Simulation summary

transition-state theory on HSE06-D3(BJ)//r²SCAN+rVV10 with a CCSD(T) cluster correction predicts that the reaction O-SiH2(NMe2)* + H2O → O-SiH2(OH)* + HNMe2 (co-reactant's ligand exchange; following O-H* + SiH2(NMe2)2 → O-SiH2(NMe2)* + HNMe2; the grafted Si is bonded to one O of the surface) on α-cristobalite SiO2(101) surface with 4.9 single silanol groups/nm² (1.63 nm² cell) (remark: r2SCAN+rVV10 missed its lab check on barriers) has a log10 of the number of barrier crossings per second per free site from the gas at 1 Torr and 100 °C of -1.0, a log10 of the number of barrier crossings per second per free site from the gas at 1 Torr and 200 °C of -0.6, a log10 of the number of barrier crossings per second per free site from the gas at 1 Torr and 300 °C of -0.4, a log10 of the number of barrier crossings per second per free site from the gas at 1 Torr and 400 °C of -0.2, a log10(k/s⁻¹) from the adsorbed state at 100 °C of 1.5 and a log10(k/s⁻¹) from the adsorbed state at 200 °C of 3.6.
r²SCAN on r²SCAN+rVV10 geometries predicts that an S atom (bonded to 3 F, and to O of the surface) of intact adsorbed SF4 on (-111)-oriented monoclinic HfO2 after surface hydroxylation (2.3 × 10¹⁴ terminal and 2.3 × 10¹⁴ bridging OH groups/cm²) (coverage 0.76 per nm²) (remark: partly dissociated, with a bond stretched by over 18%; at best metastable, as a reacted form is lower) has an atoms-in-molecules (AIM) charge on S in the ground state of 2.54 e.
DFT-PBEsol gives the band of the Si-C stretch of CH3 bonded to Si (one mode per cell) at the reacting site before the step SiMe3* → SiMe2* + Me* (earlier: SiMe3(NMe2) dissociates at its bond to NMe2) on bare Ru(0001) surface (1.0 nm² cell) (remark: not checked against measurements) an IR intensity per cell with the field normal to the surface of 1.6 km/mol.
LAK with a full core hole on r²SCAN geometries gives an O atom (neighbours Zn at 1.93 Å (which has 4 O), Zn at 2.09 Å (4 O), In at 2.18 Å (4 O), In at 2.23 Å (6 O); 3.15 Å from the defect) at an O vacancy (charge 0; the missing O was bonded to 2 In and 1 Ga; nearest metals In at 1.7 Å, In at 1.8 Å, Ga at 2.4 Å, Ga at 3.5 Å and In at 3.7 Å) in a-InGaZnO4 obtained at a quenching rate of 270 K ps⁻¹ (1 eV broadening, energy scale calibrated to ZnO's measured peak) (remark: such values missed their lab check; a learned potential made the glass; includes a lasting rearrangement of the glass) an O K-edge absorption threshold (taken at a cross-section of 0.25 Mb) of 531.34 eV, an intensity-weighted mean energy of the O K-edge absorption (528–548 eV) of 538.28 eV, an oxygen K-edge absorption peak energy (1st of 4 peaks) of 533.5 eV, an O K-edge photoabsorption peak location (no. 2 of 4) of 537.9 eV, an energy of the 3rd of 4 peaks in the O K-edge XAS spectrum of 541.5 eV and an energy position of peak 4 of 4 in the O K-edge X-ray absorption near-edge structure of 545.4 eV.
rev-vdW-DF2 gives the reaction SiBr2Cl2* → SiBrCl2* + Br* on Mo/Si-terminated tetragonal MoSi2(110) (remark: this method missed its lab check; the saddle has no imaginary mode on a rigid slab; the barrier may be too low, as DFT didn't follow the whole path) an E_TS − E_IS, with the adsorbed reactant as initial state of 0.28 eV and a transition-state energy relative to the gas-phase reactant of -1.99 eV.
DD-r²SCAN predicts that vanadium (V, which isn't a vacancy) on Ga's site in beta-Ga2O3 [C2/m] (on the Ga site with 6 O neighbours at a mean 2.00 Å, net spin 0 μB at charge +2 and 1 μB at charge +1, in a metastable form at charge +2) (remark: such values missed their lab check) has a photoluminescence linewidth at 0 K for recombination of a conduction-band electron with the defect in charge state +2 of 0.57 eV.
DFT-HSE06 predicts that a complex of a La-on-Zr substitution and a N-on-O substitution (LaZr–NO) in monoclinic zirconia [P21/c, monoclinic] (charge +1, spin 1/2, on the O site with 3 Zr at a mean 2.09 Å, about C1 symmetry, nucleus: La with 6 O at 2.24 to 2.44 Å and 1 N at 2.94 Å, part of the defect, 2.94 Å from the atom with the most spin) (remark: the isotropic part lacks core polarization) has a ¹³⁹La Fermi contact hyperfine coupling of -1.81 MHz and an anisotropic ¹³⁹La hyperfine coupling constant b (A∥ = a + 2b) of 1.11 MHz.
harmonic transition-state theory on optB88-vdW//rev-vdW-DF2 predicts that the reaction Hf(NH2)CpCl* → Hf(HCl)Cp(NH)* on Hf/N-terminated HfN(100) (remark: the same calculation in rev-vdW-DF2 missed its lab check on barriers; the path's real top is probably higher; probably too high; only an estimate, as no saddle converged) has a log10 of the forward rate constant in s⁻¹ at 200 °C of -18.8, a log10 of the forward rate constant in s⁻¹ at 300 °C of -13.1 and a log10 of the forward rate constant in s⁻¹ at 400 °C of -9.1.